First-principles data

The (001) surface of SrMg2Rh in #63 (12.0 Å film) was studied in HSE06 hybrid DFT, where its calculated band-gap energy equals 0.00 eV.
A film with its surfaces parallel to the (100) planes of Pt2ZnGa2 (about 14 Å thick (on the ordered crystal's own axes), with Sn for the outermost Ga) was studied in r2SCAN meta-GGA, where its calculated band-gap energy equals 0.00 eV.
The (100) surface of PtTe5 in #10 (15.3 Å film) was studied in r2SCAN meta-GGA, where its calculated band-gap energy equals 0.00 eV.
The (010) surface of Mg2Zn2Se3Te in Cm (8.3 Å film) was studied in HSE06 hybrid DFT, where its calculated band-gap energy equals 3.16 eV.
Within r2SCAN meta-GGA, Sc5IrIn4 in #123 is found to have a calculated band-gap energy of 0.00 eV.
Within HSE06 hybrid DFT, the (001) surface of TiTa2Ge6 in #21 (20.2 Å film) is found to have a calculated band-gap energy of 0.00 eV.
The (0001) surface of gold (Au) in #166 (4.8 Å film) was studied in rev-vdW-DF2, where its calculated band-gap energy equals 0.00 eV. In experiments on bulk Au (Fm-3m), the band gap is 0 eV (a metal, no gap).
Within SCAN, Sn2Te3 in Pnma is found to have a calculated band-gap energy of 0.00 eV.
Within HSE12s, a (0001) film of Ni2Sn3 (about 12 Å thick) is found to have a calculated band-gap energy of 0.00 eV.
The (100) surface of WPt4Cu3 in I4/mmm (9.7 Å film) was studied in BEEF-vdW, where its calculated band-gap energy equals 0.00 eV.
Within PBE0, KLiAgVO4 in #82 is found to have a calculated band-gap energy of 4.85 eV.
Within HSE06 hybrid DFT, the (100) surface of RhCu2In in I-4m2 (5.8 Å film) is found to have a calculated band-gap energy of 0.00 eV.
The (001) surface of Ta3W2C5 in Immm (15.5 Å film) was studied in DFT (PBEsol), where its calculated band-gap energy equals 0.00 eV.
The (001) surface of plutonium ditelluride (PuTe2) in #129 (8.7 Å film) was studied in r2SCAN meta-GGA, where its calculated band-gap energy equals 0.00 eV.
Within HSE06 hybrid DFT, the (001) surface of K2Ag2GeSe4 in #70 (10.7 Å film) is found to have a calculated band-gap energy of 2.53 eV. As measured, bulk K2Ag2GeSe4 (orthorhombic) has a band gap of 2.0 eV.
A film with its surfaces parallel to the (110) planes of Ta2WCu (about 9 Å thick, with Rh for the outermost Cu) was studied in DFT-LDA, where its calculated band-gap energy equals 0.00 eV.
The (001) surface of Cd3O2Cl2 in #14 (8.9 Å film) was studied in HSE06 hybrid DFT, where its calculated band-gap energy equals 3.09 eV.
MoRu2Al in #123 was studied in HSE06 hybrid DFT, where its calculated band-gap energy equals 0.00 eV.
Within OFR2, Al6Sb5As in #189 is found to have a calculated band-gap energy of 0.00 eV.
Within HSE12, the (010) surface of Fr2Na3Br5 in #12 (4.7 Å film) is found to have a calculated band-gap energy of 5.25 eV.
Fe2Co2Ni3Au5 in #8 was studied in HSE06 hybrid DFT, where its calculated band-gap energy equals 0.00 eV.
Within WC, the (110) surface of LaAgCu in #12 (7.7 Å film) is found to have a calculated band-gap energy of 0.00 eV.
Pt2Pd4In in #12 was studied in mBEEF, where its calculated band-gap energy equals 0.00 eV.
Within HISS, YRhPdIn in F-43m is found to have a calculated band-gap energy of 0.00 eV.